Crystal, Case, Theory, Remark, Result
amorphous In-Ga-Zn-O (In:Ga:Zn = 2:1:3), "Zn atom (bonded to 3 O; to 4 O without the defect; 1.68 Å from the defect) at an O vacancy (charge 0; the missing O was bonded to 2 In and 1 Zn; nearest metals Zn at 1.7 Å, In at 1.9 Å, In at 2.1 Å, In at 3.3 Å and Zn at 3.5 Å)", r²SCAN, such values missed their lab check; a learned potential made the glass; it may ionize in a larger cell, zinc-67 quadrupolar coupling C_Q -21.0 MHz; asymmetry ηQ of the quadrupole coupling tensor 0.83
amorphous In-Ga-Zn-O (In:Ga:Zn = 5:1:6), "Zn atom (bonded to 4 O; 2.29 Å from the defect) at interstitial H (charge -1; as a hydroxyl; nearest metals Zn at 2.3 Å, Zn at 2.4 Å, Zn at 2.8 Å, Zn at 2.8 Å and In at 2.8 Å)", r²SCAN, "such values missed their lab check; a learned potential made the glass; it may ionize in a larger cell; metals trap two of the electrons, and in HSE06 such forms are almost never as stable as charge +1; includes a lasting rearrangement of the glass", zinc-67 quadrupolar coupling C_Q 31.1 MHz; asymmetry ηQ of the quadrupole coupling tensor 0.15
amorphous indium-zinc oxide (1:3 In:Zn), "Zn atom (with a share of the trapped electrons; neighbours O at 1.94, 2.06 and 2.33 Å; nearest metal Zn at 2.44 Å; 2.71 Å from the defect) at interstitial H (charge -1; as a hydroxyl; nearest metals Zn at 2.2 Å, Zn at 2.4 Å, Zn at 2.4 Å, In at 2.6 Å and Zn at 2.7 Å)", HSE06 on r2SCAN geometries, "such values missed their lab check; a learned potential made the glass; it may ionize in a larger cell; metals trap two of the electrons, and in HSE06 such forms are almost never as stable as charge +1; includes a lasting rearrangement of the glass", zinc-67 quadrupolar coupling C_Q -26.0 MHz; asymmetry ηQ of the quadrupole coupling tensor 0.79
amorphous gallium-zinc oxide (1:5 Ga:Zn), "Zn atom (bonded to 4 O; 3.84 Å from the defect) (the lower in coupling of 2 such) at an O vacancy holding two H (charge +2; as one H on metal and a hydroxyl; the missing O was bonded to 4 Zn; nearest metals Zn at 2.1 Å, Zn at 2.2 Å, Zn at 2.3 Å, Zn at 2.8 Å and Zn at 3.7 Å)", r²SCAN, such values missed their lab check; a learned potential made the glass, zinc-67 quadrupolar coupling C_Q -26.1 MHz; asymmetry ηQ of the quadrupole coupling tensor 0.69
amorphous In-Ga-Zn-O (In:Ga:Zn = 1:3:6), "Zn atom (bonded to 4 O; 2.71 Å from the defect) at interstitial H (charge -1; as a hydroxyl; nearest metals Zn at 2.4 Å, Zn at 2.4 Å, In at 2.6 Å, Zn at 2.7 Å and Zn at 2.7 Å)", HSE06 on r2SCAN geometries, "such values missed their lab check; a learned potential made the glass; metals trap two of the electrons, and in HSE06 such forms are almost never as stable as charge +1", zinc-67 quadrupolar coupling C_Q -12.2 MHz
low-density amorphous structure of InGaZnO4 at 5.53 grams per cubic centimetre, "Zn atom (bonded to 5 O; 2.86 Å from the defect) at interstitial H (charge +1; as a hydroxyl; nearest metals Ga at 2.4 Å, Ga at 2.6 Å, Zn at 2.6 Å, Zn at 2.9 Å and Ga at 3.0 Å)", r²SCAN, such values missed their lab check; a learned potential made the glass, zinc-67 quadrupolar coupling C_Q -10.4 MHz; asymmetry ηQ of the quadrupole coupling tensor 0.47
amorphous In-Ga-Zn-O (In:Ga:Zn = 1:2:1), "Zn atom (bonded to 4 O; 3.06 Å from the defect) at an O vacancy (charge 0; the missing O was bonded to 3 In and 1 Ga; nearest metals In at 1.3 Å, Ga at 2.0 Å, In at 2.4 Å, In at 2.5 Å and Zn at 3.1 Å)", r²SCAN, "such values missed their lab check; a learned potential made the glass; the sign means little, as η is near 1", zinc-67 quadrupolar coupling C_Q 18.5 MHz; asymmetry ηQ of the quadrupole coupling tensor 0.91
amorphous In-Zn oxide (In:Zn = 1:1), "Zn atom (bonded to 4 O; 3.46 Å from the defect) at an O vacancy (charge +2; the missing O was bonded to 2 In and 1 Zn; nearest metals In at 2.0 Å, In at 2.1 Å, Zn at 2.8 Å, Zn at 3.3 Å and Zn at 3.5 Å)", HSE06 on r2SCAN geometries, such values missed their lab check; a learned potential made the glass, zinc-67 quadrupolar coupling C_Q 28.4 MHz